At the r2SCAN+rVV10 level, Ba<sub>2</sub>PbTe<sub>3</sub>O<sub>9</sub> (space group P3, no. 143) shows a net magnetic moment μ of 0.0 Bohr magnetons per atom.
According to r2SCAN+rVV10, ZnCdK<sub>2</sub>P<sub>2</sub> (space group Pmm2, no. 25) has a K<sub>0</sub> of 39 GPa.
At the r2SCAN+rVV10 level, the (110) face of Ru<sub>2</sub>MgO<sub>8</sub> (space group P1, no. 1) (remark: perhaps lowered by a distortion) shows an E<sub>surf</sub> of 0.2 J/m².
At the Boltzmann equation in PET-MAD, on a structure that the potential relaxed and DFT didn't level, B2Te2O9 (space group P2/c) (temperature: 300) shows a MLIP-BTE ⟨κ<sub>lat</sub>⟩ at 300 K of 2.15 W m⁻¹ K⁻¹, a phonon thermal conductivity in the direction of highest conductivity at 300 K from Boltzmann transport calculations with an ML potential of 2.83 W m⁻¹ K⁻¹, a lowest directional lattice thermal conductivity at 300 K from the Boltzmann transport equation with a machine-learning interatomic potential of 1.53 W m⁻¹ K⁻¹, a ratio of κ<sub>L</sub> along the most conductive direction to that along the least conductive at 300 K (Boltzmann transport, ML interatomic potential) of 1.85, an average isotopically pure lattice thermal conductivity at 300 K (BTE, machine-learning potential) of 2.17 W m⁻¹ K⁻¹ and a mean relative phonon linewidth at 300 K (BTE, machine-learning potential) of 5.93 %.
At the an optimally tuned hybrid (PBE-based, with a spin-orbit correction) level, Al<sub>6</sub>Ba<sub>4</sub>O<sub>13</sub> (space group I-43m, no. 217) shows a calculated lowest direct band gap minus fundamental band gap from the optimally tuned hybrid of 0.02 eV.
At the r2SCAN+rVV10 level, Sn<sub>2</sub>Li<sub>2</sub>Te<sub>3</sub> (space group R-3m, no. 166) shows a net magnetic moment μ of 0.0 Bohr magnetons per atom.
At the r2SCAN level, Mg<sub>4</sub>P<sub>6</sub>N<sub>12</sub>Te (space group P6<sub>3</sub>mc, no. 186) shows a K<sub>0</sub> of 151 GPa.
At the r2SCAN level, the (001) surface of Ga3OCl5 (space group P-1) shows an E<sub>vac</sub> − E<sub>VBM</sub> of 7.2 eV.
According to r2SCAN0, GeSi<sub>8</sub>As<sub>7</sub> (space group P2/m, no. 10) has a V/N of 24 Å3/atom.
At the r2SCAN+rVV10 level, SnInAsSe (space group P3m1, no. 156) shows a V/N of 30 Å3/atom.
At the HSE06 level, Sc<sub>2</sub>O<sub>2</sub>S (scandium oxysulfide) (space group P6<sub>3</sub>/mmc, no. 194) shows a calculated bandgap energy of 3.2 eV.
At the r2SCAN level, CuTa<sub>2</sub>O<sub>6</sub> (copper(II) tantalate) (space group P2<sub>1</sub>/c, no. 14) shows a net magnetic moment μ of 0.0 Bohr magnetons per atom.